DFT results

Calculations on mercury-site gallium (Ga<sub>Hg</sub>) (4-fold site) in HgS (Pmn2<sub>1</sub>) (1 in 12) with HSE06+D3(BJ) (remark: doubtful: it includes the strain energy of another functional's geometry) yield an energy of substitution of -0.7 eV.
With r²SCAN, we obtain for zirconium-site molybdenum (Mo<sub>Zr</sub>) (8-fold site) in Mn5Si3-type Zr<sub>5</sub>Si<sub>3</sub> (1 in 20) an energy of substitution of 0.6 eV.
Calculations on molybdenum-site tungsten (W<sub>Mo</sub>) (site 2 of 2) in VMo<sub>2</sub>TaS<sub>8</sub> (Pmm2) (1 in 4) with r²SCAN (remark: doubtful: it includes the strain energy of another functional's geometry) yield an energy of substitution of 0.2 eV.
With WC, we obtain for Zr substituting for Y in YAuSi (P63mc) (1 in 8) (remark: doubtful: it includes the strain energy of another functional's geometry) an energy of substitution of 1.1 eV.
With HSE, we obtain for phosphorus-site germanium (Ge<sub>P</sub>) (site 3 of 4) in In<sub>5</sub>AlP<sub>4</sub>As<sub>2</sub> (Pm) (1 in 16) (remark: doubtful) an energy of substitution of 2.0 eV.
With r²SCAN, we obtain for nickel-site gold (Au<sub>Ni</sub>) (site 3 of 3) in NbNi<sub>7</sub> (P-6m2) (1 in 21) an energy of substitution of 0.5 eV.
With GGA-PBEsol, we obtain for zirconium-site molybdenum (Mo<sub>Zr</sub>) (7-fold site) in Zr<sub>5</sub>InPb<sub>3</sub> (P6<sub>3</sub>/mcm) (1 in 20) an energy of substitution of 1.9 eV.
With OFR2, we obtain for Sn substituting for Ru (site 2 of 2) in 9R-BaRuO3 (R-3m) (1 in 6) (remark: doubtful: it includes the strain energy of another functional's geometry) an energy of substitution of -0.7 eV.
With HSE, we obtain for antimony-site arsenic (As<sub>Sb</sub>) in CsK<sub>2</sub>Sb (Fm-3m) (1 in 8) an energy of substitution of 0.6 eV.
With r²SCAN, we obtain for sulfur-site arsenic (As<sub>S</sub>) (site 4 of 4) in AgS<sub>2</sub> (Cc) (1 in 24) an energy of substitution of 1.2 eV.
Calculations on Rb substituting for Cs in CsPbAs (Cm) (1 in 12) with GGA-PBEsol yield an energy of substitution of 0.1 eV.
Calculations on phosphorus-site tin (Sn<sub>P</sub>) (site 2 of 4) in SrP<sub>3</sub> (C2/m) (1 in 24) with HSE (remark: doubtful) yield an energy of substitution of 1.1 eV.
With r²SCAN, we obtain for silicon-site lead (Pb<sub>Si</sub>) (site 5 of 5) in Sn<sub>3</sub>Si<sub>5</sub>C<sub>6</sub>Ge<sub>2</sub> (P1) (1 in 10) (remark: doubtful: the cells may differ in a second way, such as a distortion that only some of them made, so their differences needn't come from the stated change) an energy of substitution of 1.1 eV.
With PET-OMat-S (machine-learned potential), we obtain for tin-site aluminum (Al<sub>Sn</sub>) in L12 Pt<sub>3</sub>Sn (1 in 8) an energy of substitution of -1.3 eV.
Calculations on nickel-site cobalt (Co<sub>Ni</sub>) in Ru<sub>2</sub>Ni (Cmcm) (1 in 12) with r²SCAN yield an energy of substitution of 0.3 eV.
Calculations on nitrogen-site arsenic (As<sub>N</sub>) in Zr<sub>3</sub>GaN<sub>2</sub> (P6<sub>3</sub>/mmc) (1 in 12) with SOGGA (remark: doubtful: it includes the strain energy of another functional's geometry) yield an energy of substitution of 3.9 eV.